Computed values

| Crystal | System | Functional | Remark | Result |
|---|---|---|---|---|
| W(110) slab, initially bare, with I surface coverage of 10.6 atoms per square nanometre | 0.85 nm² cell | r²SCAN+rVV10 | a rebuilt layer, which a real surface needn't reach | average Bader charge, before surface modification, on surface W atoms that receive 1 added I -0.07 e; avg. Bader partial charge, surface W carrying 1 added I, after modification 0.15 e; mean d(W–W) of intact back bonds, pre-modification, surface W receiving 1 added I 2.717 angstrom; average length of the unbroken W–W back bonds after surface modification, for surface W atoms with 1 added I attached 2.724 angstrom |
| GaN(10-10), with one OH on each top Ga and one H on each top N, after adsorbing 2.0 HCl per nm² | 0.99 nm² cell | r²SCAN+rVV10 | - | average Bader charge, before surface modification, on surface Ga atoms that receive 1 added Cl 1.75 e; avg. Bader partial charge, surface Ga carrying 1 added Cl, after modification 1.68 e; pre-modification average Ga–N back-bond distance (bonds that remain unbroken) at surface Ga sites that bind 1 added Cl 1.946 angstrom; d_bb(Ga–N), mean over intact back bonds, after modification, surface Ga bonded to 1 added Cl 1.939 angstrom |
| initially clean anatase TiO2(001) after adsorption of 10.9 HF/nm² | 1.28 nm² cell | r²SCAN+rVV10 | a rebuilt layer, which a real surface needn't reach; the starting surface has a lower form | average Bader charge, before surface modification, on surface O atoms that receive 2 added H -1.10 e; avg. Bader partial charge, surface O carrying 2 added H, after modification -1.25 e; pre-modification average O–Ti back-bond distance (bonds that remain unbroken) at surface O sites that bind 2 added H 1.968 angstrom; d_bb(O–Ti), mean over intact back bonds, after modification, surface O bonded to 2 added H 1.945 angstrom |
| initially clean monoclinic WO3(001) with 5.5 HCl per nm² adsorbed | 1.08 nm² cell | r²SCAN+rVV10 | - | average Bader charge, before surface modification, on surface O atoms that receive 3 added H -0.80 e; avg. Bader partial charge, surface O carrying 3 added H, after modification -1.20 e |
| otherwise bare Y2O3(111) slab in the bixbyite structure carrying 6.2 adsorbed HBr per nm² | 1.94 nm² cell | r²SCAN+rVV10 | a rebuilt layer, which a real surface needn't reach | average Bader charge, before surface modification, on surface Y atoms that receive 1 added Br 2.20 e; avg. Bader partial charge, surface Y carrying 1 added Br, after modification 2.23 e; pre-modification average Y–O back-bond distance (bonds that remain unbroken) at surface Y sites that bind 1 added Br 2.281 angstrom; d_bb(Y–O), mean over intact back bonds, after modification, surface Y bonded to 1 added Br 2.317 angstrom |
| 4H-SiC(000-1), with one H on each top C atom, after replacing 9.2 H per nm² by F | 0.98 nm² cell | r²SCAN+rVV10 | a rebuilt layer, which a real surface needn't reach; on the hexagonally stacked one of this polytype's two terraces; this coverage is unstable against its neighbours, or a lower structure was missed | average Bader charge, before surface modification, on surface Si atoms that receive 1 added F 2.91 e; avg. Bader partial charge, surface Si carrying 1 added F, after modification 3.03 e; pre-modification average Si–C back-bond distance (bonds that remain unbroken) at surface Si sites that bind 1 added F 1.873 angstrom; d_bb(Si–C), mean over intact back bonds, after modification, surface Si bonded to 1 added F 1.876 angstrom |
| Ag(111) slab, initially bare, with O surface coverage of 1.2 atoms per square nanometre | 0.86 nm² cell | r²SCAN+rVV10 | - | average Bader charge, before surface modification, on surface Ag atoms that receive 1 added O -0.02 e; avg. Bader partial charge, surface Ag carrying 1 added O, after modification 0.21 e; mean d(Ag–Ag) of intact back bonds, pre-modification, surface Ag receiving 1 added O 2.881 angstrom; average length of the unbroken Ag–Ag back bonds after surface modification, for surface Ag atoms with 1 added O attached 2.923 angstrom |
| Au(100) slab, initially bare, with F surface coverage of 0.7 atoms per square nanometre | 1.34 nm² cell | r²SCAN+rVV10 | - | average Bader charge, before surface modification, on surface Au atoms that receive 1 added F -0.04 e; avg. Bader partial charge, surface Au carrying 1 added F, after modification 0.18 e; mean d(Au–Au) of intact back bonds, pre-modification, surface Au receiving 1 added F 2.891 angstrom; average length of the unbroken Au–Au back bonds after surface modification, for surface Au atoms with 1 added F attached 2.949 angstrom |
| HF-adsorbed hydroxylated β-Ga2O3(010) (5.8 HF/nm² on a surface with 5.8 terminal and 5.8 bridging OH/nm²) | 1.37 nm² cell | r²SCAN+rVV10 | the starting surface has a lower form | average Bader charge, before surface modification, on surface Ga atoms that receive 2 added F 2.00 e; avg. Bader partial charge, surface Ga carrying 2 added F, after modification 2.10 e; pre-modification average Ga–O back-bond distance (bonds that remain unbroken) at surface Ga sites that bind 2 added F 1.939 angstrom; d_bb(Ga–O), mean over intact back bonds, after modification, surface Ga bonded to 2 added F 1.969 angstrom |
| initially bare α-Al2O3(1-102), after adsorbing 0.8 HF per nm² | 1.22 nm² cell | r²SCAN+rVV10 | - | average Bader charge, before surface modification, on surface O atoms that receive 1 added H -1.70 e; avg. Bader partial charge, surface O carrying 1 added H, after modification -1.54 e; pre-modification average O–Al back-bond distance (bonds that remain unbroken) at surface O sites that bind 1 added H 1.845 angstrom; d_bb(O–Al), mean over intact back bonds, after modification, surface O bonded to 1 added H 2.014 angstrom |
| hydroxylated MgO(111) (13.1 bridging OH/nm²) after OH → F exchange at 1.1 sites per nm² | 0.92 nm² cell | r²SCAN+rVV10 | - | average Bader charge, before surface modification, on surface Mg atoms that receive 1 added F 1.75 e; avg. Bader partial charge, surface Mg carrying 1 added F, after modification 1.75 e; pre-modification average Mg–O back-bond distance (bonds that remain unbroken) at surface Mg sites that bind 1 added F 2.068 angstrom; d_bb(Mg–O), mean over intact back bonds, after modification, surface Mg bonded to 1 added F 2.058 angstrom |
| AlN(0001) with 8.0 × 10¹⁴ HCl/cm² adsorbed on an initial termination of 75% Al–NH2 and 25% Al–NH3 | 1.00 nm² cell | r²SCAN+rVV10 | the polar slab has an unscreened field | average Bader charge, before surface modification, on surface Al atoms that receive 1 added Cl 2.50 e; avg. Bader partial charge, surface Al carrying 1 added Cl, after modification 2.49 e; pre-modification average Al–N back-bond distance (bonds that remain unbroken) at surface Al sites that bind 1 added Cl 1.898 angstrom; d_bb(Al–N), mean over intact back bonds, after modification, surface Al bonded to 1 added Cl 1.881 angstrom |
| Ir(100) slab, initially bare, with Br surface coverage of 6.8 atoms per square nanometre | 1.18 nm² cell | r²SCAN+rVV10 | - | average Bader charge, before surface modification, on surface Ir atoms that receive 1 added Br -0.06 e; avg. Bader partial charge, surface Ir carrying 1 added Br, after modification 0.09 e; mean d(Ir–Ir) of intact back bonds, pre-modification, surface Ir receiving 1 added Br 2.673 angstrom; average length of the unbroken Ir–Ir back bonds after surface modification, for surface Ir atoms with 1 added Br attached 2.684 angstrom |
| bare ZrN(100) following fluorine adsorption, 14.3 × 10¹⁴ cm⁻² F added | 0.84 nm² cell | r²SCAN+rVV10 | a rebuilt layer, which a real surface needn't reach; the slab may be too thin | average Bader atomic charge before the modification, for lifted surface Zr bonded to 6 of the added F 1.99 e; mean Bader charge after the modification, lifted surface Zr bonded to 6 F of the added atoms 2.81 e; d_avg of uncleaved zirconium–nitrogen back bonds before the surface is modified (surface Zr subsequently raised and coordinated by 6 added F) 2.291 angstrom; Zr–N bond length following modification, averaged over the intact back bonds of raised surface Zr bonded to 6 added F 2.579 angstrom |
| Ge(100)-(2×1), with one H on each dimer atom, after replacing 6.3 H per nm² by F | 1.28 nm² cell | r²SCAN+rVV10 | - | average Bader charge, before surface modification, on surface Ge atoms that receive 1 added F 0.31 e; avg. Bader partial charge, surface Ge carrying 1 added F, after modification 0.72 e; mean d(Ge–Ge) of intact back bonds, pre-modification, surface Ge receiving 1 added F 2.463 angstrom; average length of the unbroken Ge–Ge back bonds after surface modification, for surface Ge atoms with 1 added F attached 2.470 angstrom |
| initially bare Rh(100), after adsorbing 13.9 Br per nm² | 1.15 nm² cell | r²SCAN+rVV10 | a rebuilt layer, which a real surface needn't reach; its electronic state is in doubt | average Bader atomic charge before the modification, for lifted surface Rh bonded to 5 of the added Br -0.04 e; mean Bader charge after the modification, lifted surface Rh bonded to 5 Br of the added atoms 0.61 e |
| rearranged bare monoclinic ZrO2(001) after adsorption of 11.2 HBr/nm² | 1.07 nm² cell | r²SCAN+rVV10 | a rebuilt layer, which a real surface needn't reach | average Bader charge, before surface modification, on surface Zr atoms that receive 1 added Br 2.61 e; avg. Bader partial charge, surface Zr carrying 1 added Br, after modification 2.68 e; pre-modification average Zr–O back-bond distance (bonds that remain unbroken) at surface Zr sites that bind 1 added Br 2.103 angstrom; d_bb(Zr–O), mean over intact back bonds, after modification, surface Zr bonded to 1 added Br 2.135 angstrom |
| HF-covered tetragonal SrTiO3(001), TiO2-terminated, at 7.4 HF per nm², starting from the bare surface | 1.21 nm² cell | r²SCAN+rVV10 | a rebuilt layer, which a real surface needn't reach | average Bader charge, before surface modification, on surface Ti atoms that receive 2 added F 2.29 e; avg. Bader partial charge, surface Ti carrying 2 added F, after modification 2.38 e; pre-modification average Ti–O back-bond distance (bonds that remain unbroken) at surface Ti sites that bind 2 added F 1.925 angstrom; d_bb(Ti–O), mean over intact back bonds, after modification, surface Ti bonded to 2 added F 1.930 angstrom |